Q: What does DFT (r2SCAN) give for CoMg2BaH8 (P-3m1)?
A: The n(Ba 5p) per atom summed over filled states is 6.0, the E_F-referenced center of mass of the occupied Ba 5p partial DOS is -14.34 eV, the n(Co 3d) per atom summed over filled states is 8.1, the E_F-referenced center of mass of the occupied Co 3d partial DOS is -3.76 eV, the n(H 1s) per atom summed over filled states is 1.5 and the E_F-referenced center of mass of the occupied H 1s partial DOS is -5.70 eV.

Q: What does DFT (r2SCAN) give for LaGeSi (I-4m2)?
A: The n(Ge 4p) per atom summed over filled states is 2.7, the E_F-referenced center of mass of the occupied Ge 4p partial DOS is -3.43 eV, the n(Si 3p) per atom summed over filled states is 2.7 and the E_F-referenced center of mass of the occupied Si 3p partial DOS is -3.60 eV.

Task: estimate the DFT (r2SCAN) result for CuY4Se3 (I4/mmm).
Answer: n(Y 4d) per atom summed over filled states 2.2, E_F-referenced center of mass of the occupied Y 4d partial DOS -2.66 eV, n(Cu 3d) per atom summed over filled states 9.7, E_F-referenced center of mass of the occupied Cu 3d partial DOS -2.95 eV, n(Se 4p) per atom summed over filled states 4.6 and E_F-referenced center of mass of the occupied Se 4p partial DOS -4.69 eV

Task: estimate the DFT (r2SCAN) result for MgTa4Se8 (P63/mmc).
Answer: n(Ta 5d) per atom summed over filled states 4.0, E_F-referenced center of mass of the occupied Ta 5d partial DOS -2.82 eV, n(Se 4p) per atom summed over filled states 4.5 and E_F-referenced center of mass of the occupied Se 4p partial DOS -3.52 eV

Task: estimate the r²SCAN+rVV10 result for ordered Ba3SbI1.5Br0.5 (C2/m).
Answer: n(Ba 5p) per atom summed over filled states 6.0, E_F-referenced center of mass of the occupied Ba 5p partial DOS -14.90 eV, n(Sb 5s) per atom summed over filled states 1.8, E_F-referenced center of mass of the occupied Sb 5s partial DOS -8.82 eV, n(Sb 5p) per atom summed over filled states 5.0 and E_F-referenced center of mass of the occupied Sb 5p partial DOS -2.03 eV

Q: What does r²SCAN+rVV10 give for BiLaS3 (P2_1/m)?
A: The n(La 5d) per atom summed over filled states is 1.7, the n(La 4f) per atom summed over filled states is 0.2, the VBM-referenced center of mass of the occupied La 4f partial DOS is -1.71 eV, the n(Bi 6s) per atom summed over filled states is 2.0, the VBM-referenced center of mass of the occupied Bi 6s partial DOS is -9.99 eV and the n(Bi 6p) per atom summed over filled states is 2.1.

Q: What does DFT (r2SCAN) give for MoNb2B2 (P4/mbm)?
A: The n(Nb 4d) per atom summed over filled states is 4.0, the E_F-referenced center of mass of the occupied Nb 4d partial DOS is -3.19 eV, the n(Mo 4d) per atom summed over filled states is 5.1, the E_F-referenced center of mass of the occupied Mo 4d partial DOS is -2.74 eV, the n(B 2p) per atom summed over filled states is 2.5 and the E_F-referenced center of mass of the occupied B 2p partial DOS is -3.76 eV.

Q: What does DFT (r2SCAN) give for ordered CuIn0.5Al0.5Se2 (I-4)?
A: The n(Cu 3d) per atom summed over filled states is 9.8, the VBM-referenced center of mass of the occupied Cu 3d partial DOS is -1.61 eV, the n(In 5s) per atom summed over filled states is 1.0, the VBM-referenced center of mass of the occupied In 5s partial DOS is -6.62 eV, the n(In 5p) per atom summed over filled states is 1.5 and the n(Al 3p) per atom summed over filled states is 1.6.

Q: What does r²SCAN+U give for PuBaTlCl6 (Cc)?
A: The n(Tl 6s) per atom summed over filled states is 2.0, the VBM-referenced center of mass of the occupied Tl 6s partial DOS is -3.50 eV, the n(Tl 6p) per atom summed over filled states is 0.7, the n(Ba 5p) per atom summed over filled states is 6.0, the VBM-referenced center of mass of the occupied Ba 5p partial DOS is -12.43 eV and the n(Pu 6d) per atom summed over filled states is 1.8.

Q: What does DFT (r2SCAN) give for MnTl3O6 (R-3)?
A: The n(Tl 6s) per atom summed over filled states is 0.9, the E_F-referenced center of mass of the occupied Tl 6s partial DOS is -6.76 eV, the n(Tl 6p) per atom summed over filled states is 0.7, the E_F-referenced center of mass of the occupied Tl 6p partial DOS is -4.72 eV, the n(Mn 3d) per atom summed over filled states is 4.9 and the E_F-referenced center of mass of the occupied Mn 3d partial DOS is -4.07 eV.

Q: What does DFT (r2SCAN) give for Nd2B5 (C2/c)?
A: The n(Nd 5d) per atom summed over filled states is 2.0, the E_F-referenced center of mass of the occupied Nd 5d partial DOS is -2.85 eV, the n(B 2p) per atom summed over filled states is 2.4 and the E_F-referenced center of mass of the occupied B 2p partial DOS is -4.50 eV.

Q: What does r²SCAN+rVV10 give for ZrRb2Br4F2 (C2/m)?
A: The n(Rb 4p) per atom summed over filled states is 6.0, the VBM-referenced center of mass of the occupied Rb 4p partial DOS is -9.11 eV, the n(Zr 4d) per atom summed over filled states is 1.9, the VBM-referenced center of mass of the occupied Zr 4d partial DOS is -3.04 eV, the n(Br 4p) per atom summed over filled states is 5.5 and the VBM-referenced center of mass of the occupied Br 4p partial DOS is -1.33 eV.

Task: estimate the DFT (r2SCAN) result for Ba2LiB5O10 (P2_1/m).
Answer: n(Ba 5p) per atom summed over filled states 5.9, VBM-referenced center of mass of the occupied Ba 5p partial DOS -10.24 eV, n(B 2p) per atom summed over filled states 1.1, VBM-referenced center of mass of the occupied B 2p partial DOS -4.92 eV, n(O 2p) per atom summed over filled states 5.0 and VBM-referenced center of mass of the occupied O 2p partial DOS -2.73 eV

Q: What does DFT (r2SCAN) give for AgPd7Ge2 (I4/mmm)?
A: The n(Ge 4p) per atom summed over filled states is 2.6 and the E_F-referenced center of mass of the occupied Ge 4p partial DOS is -4.38 eV.

Q: What does DFT (r2SCAN) give for Cu2GeO3 (Cc)?
A: The n(O 2p) per atom summed over filled states is 5.1 and the VBM-referenced center of mass of the occupied O 2p partial DOS is -5.76 eV.

Task: estimate the DFT (r2SCAN) result for BaSr2As2O8 (R-3m).
Answer: n(Ba 5p) per atom summed over filled states 5.9, VBM-referenced center of mass of the occupied Ba 5p partial DOS -9.55 eV, n(As 4s) per atom summed over filled states 0.5, VBM-referenced center of mass of the occupied As 4s partial DOS -7.41 eV, n(As 4p) per atom summed over filled states 1.2 and VBM-referenced center of mass of the occupied As 4p partial DOS -4.00 eV

Q: What does DFT (r2SCAN) give for PdCa2N (Cmcm)?
A: The n(Pd 4d) per atom summed over filled states is 9.7, the E_F-referenced center of mass of the occupied Pd 4d partial DOS is -2.17 eV, the n(N 2p) per atom summed over filled states is 4.8 and the E_F-referenced center of mass of the occupied N 2p partial DOS is -1.13 eV.

Task: estimate the DFT (r2SCAN) result for MgZr4Co2In4 (P2/m).
Answer: n(Zr 4d) per atom summed over filled states 3.2, E_F-referenced center of mass of the occupied Zr 4d partial DOS -2.01 eV, n(Co 3d) per atom summed over filled states 7.8, E_F-referenced center of mass of the occupied Co 3d partial DOS -2.21 eV, n(In 5s) per atom summed over filled states 1.2 and E_F-referenced center of mass of the occupied In 5s partial DOS -5.88 eV

Q: What does DFT (r2SCAN) give for IrOsGdSi2 (I-4m2)?
A: The n(Ir 5d) per atom summed over filled states is 8.1, the E_F-referenced center of mass of the occupied Ir 5d partial DOS is -3.55 eV, the n(Si 3p) per atom summed over filled states is 2.8 and the E_F-referenced center of mass of the occupied Si 3p partial DOS is -4.24 eV.

Q: What does DFT (r2SCAN) give for SnNbP3O12 (R3c)?
A: The n(Sn 5s) per atom summed over filled states is 0.5, the VBM-referenced center of mass of the occupied Sn 5s partial DOS is -8.71 eV, the n(Sn 5p) per atom summed over filled states is 0.9, the VBM-referenced center of mass of the occupied Sn 5p partial DOS is -5.85 eV, the n(Nb 4d) per atom summed over filled states is 2.5 and the VBM-referenced center of mass of the occupied Nb 4d partial DOS is -4.51 eV.

Q: What does DFT (r2SCAN) give for AuPd8As2 (C2/m)?
A: The n(As 4p) per atom summed over filled states is 3.3 and the E_F-referenced center of mass of the occupied As 4p partial DOS is -5.22 eV.

Q: What does DFT (r2SCAN) give for ordered NiGa0.8Al0.2 (P4/mmm)?
A: The n(Ni 3d) per atom summed over filled states is 8.9, the E_F-referenced center of mass of the occupied Ni 3d partial DOS is -2.24 eV, the n(Ga 4s) per atom summed over filled states is 1.1, the E_F-referenced center of mass of the occupied Ga 4s partial DOS is -7.90 eV, the n(Ga 4p) per atom summed over filled states is 2.4 and the E_F-referenced center of mass of the occupied Ga 4p partial DOS is -4.80 eV.

Task: estimate the DFT (r2SCAN) result for Ta2MoGa (P4/mmm).
Answer: n(Ta 5d) per atom summed over filled states 3.9, E_F-referenced center of mass of the occupied Ta 5d partial DOS -2.58 eV, n(Mo 4d) per atom summed over filled states 5.3, E_F-referenced center of mass of the occupied Mo 4d partial DOS -2.60 eV, n(Ga 4s) per atom summed over filled states 1.1 and E_F-referenced center of mass of the occupied Ga 4s partial DOS -7.58 eV

Q: What does DFT (r2SCAN) give for Pt8LaBaB2 (P6/mmm)?
A: The n(Pt 5d) per atom summed over filled states is 9.0, the E_F-referenced center of mass of the occupied Pt 5d partial DOS is -3.38 eV, the n(B 2p) per atom summed over filled states is 2.5 and the E_F-referenced center of mass of the occupied B 2p partial DOS is -5.25 eV.